Simulation summary

SnReS$_{2}$Se$_{2}$ in P-6m2, no. 187 by PBE+D3(BJ) → formation energy from the elements -0.13 eV atom⁻¹
rock salt MgSe by PET-OMat-S (machine-learned potential) → formation energy from the elements -1.23 eV atom⁻¹ [lab value: formation enthalpy = -272 kJ/mol, or -1.41 eV/atom (NaCl type (B1), 298 K)]
double perovskite Sr$_{2}$MgWO$_{6}$ in I4/m, no. 87 by LDA (remark: doubtful: it includes the strain energy of another functional's geometry) → formation energy from the elements -3.14 eV atom⁻¹
PbHfO$_{3}$ in Imma, no. 74 by r²SCAN → formation energy from the elements -2.85 eV atom⁻¹
TaWC$_{2}$ in Imma, no. 74 by GGA-PBE → formation energy from the elements -0.20 eV atom⁻¹
BaSrTi$_{2}$O$_{6}$ in Amm2, no. 38 by r²SCAN → formation energy from the elements -3.43 eV atom⁻¹
Ca2CdZnO4 in Pmm2 by MACE-MPA-0 (machine-learned potential) → formation energy from the elements -2.17 eV atom⁻¹
Pd$_{2}$Ni$_{2}$GeSi$_{3}$ in Pm, no. 6 by MS2 (remark: doubtful: it includes the strain energy of another functional's geometry) → formation energy from the elements -0.37 eV atom⁻¹
InAgO in Cmme, no. 67 by GGA-PBE → formation energy from the elements -0.30 eV atom⁻¹
Mn$_{2}$ZrTiO$_{6}$ in R3, no. 146 by LAK (remark: doubtful: it includes the strain energy of another functional's geometry) → formation energy from the elements -2.93 eV atom⁻¹
V$_{2}$WTi$_{2}$C$_{5}$ in R-3m, no. 166 by GGA-PBEsol → formation energy from the elements -0.60 eV atom⁻¹
MgAl$_{2}$HfO$_{6}$ in P4/mmm, no. 123 by r²SCAN → formation energy from the elements -2.98 eV atom⁻¹
ordered MoSe$_{0.75}$Te$_{1.25}$ in Pm, no. 6 by PET-OMat-S (machine-learned potential) (remark: doubtful: it includes the strain energy of another functional's geometry) → formation energy from the elements -0.34 eV atom⁻¹
ScInO3 in P63/mmc by MACE-MPA-0 (machine-learned potential) → formation energy from the elements -2.66 eV atom⁻¹
ScGa2AlO6 in R-3, R-3 order with 100% unlike pairs by LDA (remark: doubtful: it includes the strain energy of another functional's geometry) → formation energy from the elements -2.86 eV atom⁻¹
IrCoCuAl in F-43m, no. 216 by GGA-PBE → formation energy from the elements -0.24 eV atom⁻¹
Sr$_{2}$ZrTiO$_{6}$ in Pmm2, no. 25 by GGA-PBE (remark: doubtful: it includes the strain energy of another functional's geometry) → formation energy from the elements -3.20 eV atom⁻¹
PbSi$_{5}$N$_{8}$ in R-3m, no. 166 by PET-OMat-S (machine-learned potential) → formation energy from the elements -0.41 eV atom⁻¹
CoPt2PdSi4 in Pm by GGA-PBEsol → formation energy from the elements -0.70 eV atom⁻¹
Li$_{4}$Au$_{2}$GaPb in R3m, no. 160 by r²SCAN (remark: doubtful: it includes the strain energy of another functional's geometry) → formation energy from the elements -0.48 eV atom⁻¹
WNi in P4/mmm, no. 123 by GGA-PBE → formation energy from the elements 0.07 eV atom⁻¹
Sr$_{2}$TiLaO$_{6}$ in Fm-3m, no. 225 by r²SCAN → formation energy from the elements -3.05 eV atom⁻¹
Ca$_{2}$BiNbO$_{6}$ in P4/mmm, no. 123 by GGA-PBE → formation energy from the elements -2.13 eV atom⁻¹
In$_{2}$NP in P3m1, no. 156 by PBE+D3 (remark: doubtful: it includes the strain energy of another functional's geometry) → formation energy from the elements 0.07 eV atom⁻¹